First-principles data

ZrTa$_{2}$Fe$_{3}$ (No. 123), +1.2% (001) biaxial strain; MN15-L; electronic density of states near the Fermi level (within about 0.2 eV) 0.685 states/eV per atom; spin polarization near the Fermi level 11.95 %; maximum site-projected spin moment 2.503 μ_B
O3-sodium cobalt oxide (No. 166); GW (G0W0@PBEsol); calculated bandgap energy 1.7 eV
KGa$_{6}$ (No. 221); PET-OMAD-S (machine-learned potential); G$_{VRH}$ 9.81 GPa; modulus of elasticity (Hill average) 27.03 GPa; elastic modulus C$_{11}$ 82.66 GPa; elastic modulus C$_{12}$ 13.87 GPa; elastic modulus C$_{44}$ 2.68 GPa; Poisson's ratio ν$_{H}$ in the Hill approximation 0.378
TiMo$_{3}$ (No. 166), biaxially strained by +3% in the (11-20) plane, cell otherwise fixed; EAM (force field); strain energy per atom 40.21 meV per atom; ⟨σ$_{∥}$⟩ (tension positive) 12.37 GPa